MgMoO4 in I41/amd, holes by HSE06 + spin-orbit coupling -> Seebeck coefficient at 300 K (doping 1e+18 per cm³) 780 μV/K, Seebeck coefficient at 300 K (doping 1e+19 per cm³) 582 μV/K, Seebeck coefficient at 300 K (doping 1e+20 per cm³) 387 μV/K, Seebeck coefficient at 300 K (doping 1e+21 per cm³) 206 μV/K
NiGeO3 in R-3 by r²SCAN+U -> isochoric specific heat at 298 K 0.502 J/(g K)
half-Heusler TaPtGa, electrons by HSE06 + spin-orbit coupling -> highest power factor over relaxation time (with a coefficient of at least 100 microvolt per K, 600 K) 20 ×10¹⁰ W/(m K² s)
klockmannite CuSe, electrons by r²SCAN + spin-orbit coupling (remark: The undoped crystal's own electrons and holes change the coefficient by 10 μV/K or more up to 10²¹ per cm³ at 300 K, up to 10²¹ at 600 K and up to 10²¹ at 900 K, and the second set's often at heavier doping and lower temperature too. Those values, of which some even have their sign reversed, hang on the overlap, and on giving electrons and holes the same relaxation time. r2SCAN can close a real gap) -> Seebeck coefficient at 900 K (doping 1e+18 per cm³) 25 μV/K, Seebeck coefficient at 900 K (doping 1e+19 per cm³) 25 μV/K, Seebeck coefficient at 900 K (doping 1e+20 per cm³) 25 μV/K, Seebeck coefficient at 900 K (doping 1e+21 per cm³) 29 μV/K
gray As in R-3m, holes by HSE06 + spin-orbit coupling -> highest power factor over relaxation time (300 K) 1.3 ×10¹⁰ W/(m K² s), highest power factor over relaxation time (600 K) 5.6 ×10¹⁰ W/(m K² s), highest power factor over relaxation time (900 K) 13 ×10¹⁰ W/(m K² s)
Zn5Al2S8 in I-4m2, at 600 K by DFT (r2SCAN) -> lattice thermal conductivity within one 100 nm grain (a) 2.8 W/(m K), lattice thermal conductivity within one 100 nm grain (b) 2.8 W/(m K), lattice thermal conductivity within one 100 nm grain (c) 3.0 W/(m K)
Mg3Ni20P6 in Fm-3m by DFT (r2SCAN) -> mean linear thermal expansion at 300 K 11.3 ppm/K, mean linear thermal expansion from 300 to 1000 K 12.4 ppm/K, fully quasi harmonic thermal expansion at 300 K 12.0 ppm/K, electrons part of thermal expansion 0.2 ppm/K, mean Gruneisen parameter at 300 K 1.92, thermal pressure at 300 K 6.2 MPa/K
Pb3GeO5 in P21, holes by HSE06 + spin-orbit coupling -> highest power factor over relaxation time (300 K) 7.2 ×10¹⁰ W/(m K² s), highest power factor over relaxation time (600 K) 16 ×10¹⁰ W/(m K² s), highest power factor over relaxation time (900 K) 21 ×10¹⁰ W/(m K² s)